DFT results

| Crystal | Space group | Functional | Remark | Result |
|---|---|---|---|---|
| In4La4SeS | C2/m | r2SCAN | without LO-TO splitting | highest optical phonon frequency at Γ 192 cm^-1 |
| PbIn4 | C2/m | rev-vdW-DF2 | - | density of states N(E) averaged over approximately E_F ± 0.4 eV 0.466 states/eV per atom |